First-principles data

With r²SCAN, we obtain for Hg₂ZnSeTe₂ (Cm, No. 8) a cell volume per atom of 31.0 Å3/atom.
With PET-OMat-S (machine-learned potential), we obtain for BaSrCa₂Zn₄Sn₄ (C2/m, No. 12) a cell volume per atom of 27.5 Å3/atom.
Calculations on SrFe₂Se₄ (I4/m, No. 87) with SevenNet-0 (machine-learned potential) yield a cell volume per atom of 23.7 Å3/atom.
Calculations on VWSn (I4/mmm, No. 139) with PBEsol yield a cell volume per atom of 17.6 Å3/atom.
With r²SCAN, we obtain for Sr₆SeTe₅ (C2/m, No. 12) a cell volume per atom of 36.5 Å3/atom.
With MACE-MPA-0 (machine-learned potential), we obtain for NiPdSi (P6̄2m, No. 189) a cell volume per atom of 12.8 Å3/atom.
Calculations on Nb2Co3Al (P63/mmc) with PBEsol yield a cell volume per atom of 12.8 Å3/atom.
With LDA+U, we obtain for half-Heusler TmPtSb a cell volume per atom of 22.6 Å3/atom.
With r²SCAN, we obtain for ε1-Cu₃Ge a cell volume per atom of 12.4 Å3/atom.
With SevenNet-0 (machine-learned potential), we obtain for pyroxene-type BiGaO₃ a cell volume per atom of 14.5 Å3/atom.
With PBEsol, we obtain for BaPdS₆ (P1̄, No. 2) a cell volume per atom of 28.4 Å3/atom.
Calculations on Ca₃MgB₁₆ (Pm, No. 6) with r²SCAN yield a cell volume per atom of 9.6 Å3/atom.
With PBEsol, we obtain for Zr₄P₃O (Cmmm, No. 65) a cell volume per atom of 16.5 Å3/atom.
With HSE12, we obtain for RuPd₃Ni₂ (P2/m, No. 10) a cell volume per atom of 13.2 Å3/atom.
Calculations on MgGdAg (P6̄2m, No. 189) with SevenNet-0 (machine-learned potential) (remark: not the ground state) yield a cell volume per atom of 24.4 Å3/atom.
Calculations on MnTi₂S₄ (C2/m, No. 12) with r²SCAN (remark: doubtful) yield a cell volume per atom of 17.7 Å3/atom.